Simulation summary

r²SCAN predicts that Co₁₂Sc₈Si₃Zn (space group No. 164) has a shear modulus μ of 61 GPa and an elastic modulus of 159 GPa.
r2SCAN+rVV10 gives AsCaO₆Sb (space group No. 149) a shear modulus μ of 65 GPa and an elastic modulus of 167 GPa.
r2SCAN+U+rVV10 predicts that Ca7MnTaW7O32 (space group P1) has a shear modulus μ of 33 GPa and an elastic modulus of 87 GPa.
r2SCAN+rVV10 gives Be₃CdPo₄ (space group No. 121) a shear modulus μ of 25 GPa and an elastic modulus of 64 GPa.
r²SCAN predicts that Al₄Ge₃Ru₈Si₃ (space group No. 99) has a shear modulus μ of 114 GPa and an elastic modulus of 289 GPa.
r2SCAN+rVV10 predicts that Se2S7 (space group P31) has a shear modulus μ of 5 GPa and an elastic modulus of 14 GPa.
r2SCAN+rVV10 predicts that Cd₄HgTe₅ (space group No. 160) has a shear modulus μ of 14 GPa and an elastic modulus of 37 GPa.
r²SCAN gives N₇Sc₅Ti₄ (space group No. 166) a shear modulus μ of 122 GPa and an elastic modulus of 303 GPa.
r2SCAN+rVV10 gives Li8Cd4InSn2SbTe16 (space group P-4m2) a shear modulus μ of 10 GPa and an elastic modulus of 28 GPa.
r²SCAN gives AsBe₂I (space group No. 122) a shear modulus μ of 35 GPa and an elastic modulus of 84 GPa.
r2SCAN+rVV10 predicts that Be₄Li₅Mo₈N₃₂Si₁₂ (space group No. 12) has a shear modulus μ of 99 GPa and an elastic modulus of 243 GPa.
r²SCAN predicts that AcC₂Pa (space group No. 166) has a shear modulus μ of 45 GPa and an elastic modulus of 120 GPa.
r²SCAN predicts that Pd2GaSn3 (space group Pcca) has a shear modulus μ of 39 GPa and an elastic modulus of 103 GPa.
r²SCAN gives AuCsCu₅P₂ (space group No. 156) a shear modulus μ of 22 GPa and an elastic modulus of 59 GPa.
r²SCAN predicts that Li₂O (space group No. 62) has a shear modulus μ of 51 GPa and an elastic modulus of 126 GPa. Measurements on Li2O (Fm-3m) find a Young's modulus of 140 GPa (ceramic).
r2SCAN+rVV10 gives BaC₆GaK (space group No. 164) a shear modulus μ of 46 GPa and an elastic modulus of 115 GPa.
r²SCAN predicts that As₃Ba₂Cu₄Os₂P₂ (space group No. 139) has a shear modulus μ of 37 GPa and an elastic modulus of 96 GPa.
r2SCAN+rVV10 predicts that HgO₇Zn₆ (space group No. 146) has a shear modulus μ of 32 GPa and an elastic modulus of 89 GPa.
r²SCAN predicts that Ti2CS2 (space group P-3m1) has a shear modulus μ of 27 GPa and an elastic modulus of 69 GPa.
r2SCAN+rVV10 predicts that F₂O₂S (space group No. 42) has a shear modulus μ of 8 GPa and an elastic modulus of 19 GPa.
PBEsol predicts that ThV53 (space group Pm-3m) has a shear modulus μ of 38 GPa and an elastic modulus of 106 GPa.
r²SCAN predicts that CSi₃Sr₂Th₃ (space group No. 193) has a shear modulus μ of 37 GPa and an elastic modulus of 95 GPa.
r²SCAN predicts that CuO₂Rb (space group No. 63) has a shear modulus μ of 16 GPa and an elastic modulus of 42 GPa.
r²SCAN predicts that C₄HfTi₃ (space group No. 166) has a shear modulus μ of 189 GPa and an elastic modulus of 455 GPa.